Computed values

PET-OMat-S (machine-learned potential) predicts that Au2Zn3Cu3 (Pmmm) (1 + 1 superlattice) has a shear modulus (Hill average) of 28.60 GPa, a Young's modulus (Hill average) of 79.40 GPa, a Poisson's ratio (Hill average) of 0.388, a longitudinal speed of sound in a polycrystal of 3.720 km/s, a transverse speed of sound in a polycrystal of 1.589 km/s and an elastic Debye temperature of 220.2 K.
SCAN predicts that rhombohedral ZnSnTe2 (#166) (1 + 1 superlattice) has a calculated band gap of 0.00 eV.
PBEsol+SOC gives MnVRh2 (P4/mmm) (1 + 1 superlattice) (remark: not the ground state) a net moment of 0.84 μB/atom.
GGA-PBEsol predicts that BaSrFe2Co2P4 (C222) (1 + 1 superlattice) has an energy of formation of -0.94 eV/atom.
r2SCAN+D3(BJ) gives TaNbTe4 (P3m1) (2 + 2 superlattice) a density of states within about 0.4 eV of the Fermi level of 0.722 states/eV per atom.
GGA-PBEsol predicts that monoclinic Bi2TaNbO8 (#3) (1 + 1 superlattice) has an energy of formation of -2.27 eV/atom.
r2SCAN meta-GGA gives rhombohedral Er2SbSe (#166) (remark: doubtful: the cells may be in different spin or electronic states, so their differences needn't come from the stated change) a volume of 27.9 Å³/atom.
OFR2 gives cubic Zr3AlC (#221) (remark: doubtful: the average over energy may be far from the value at the Fermi level itself, and can even change the other way) a density of states within about 0.4 eV of the Fermi level of 0.505 states/eV per atom.
HSEsol gives Ag4PtAu (P-3m1) (1 + 1 superlattice) a calculated band gap of 0.00 eV.
GGA-PBEsol gives Ti4Fe2IrRh (P4/nmm) (2 + 2 superlattice) a density of 9.134 g/cm³, a mean distance to the nearest neighbour of 2.603 Å, a lattice constant a of 4.256 Å, a lattice constant c of 12.01 Å, a mean distance from Ir to its 8 nearest neighbours of 2.607 Å and a mean distance from Rh to its 8 nearest neighbours of 2.602 Å.
MACE-MPA-0 (machine-learned potential) predicts that Ti2AgAu (Pmm2) (3 + 3 superlattice) has an energy of formation of -0.14 eV/atom.
HSEsol+SOC gives orthorhombic VPdPt (#47) (1 + 1 superlattice) a volume of 13.7 Å³/atom.
PBEsol+DMFT predicts that LaRuAl3 (Pm-3m) has a calculated band gap of 0.00 eV.
PBEsol+DMFT gives cubic TiMnCoGa (#216) a largest lasting moment of a d shell in the paramagnet of 1.259 μB, a largest instantaneous moment of a d shell of 2.182 μB and a mass enhancement of the quasiparticles of 1.951.
HSE06 hybrid DFT gives orthorhombic BaCaO4 (#67) (2 + 2 superlattice) an energy of formation of -1.90 eV/atom.
M06-SX predicts that monoclinic GeSSe (#12) has a calculated band gap of 2.65 eV.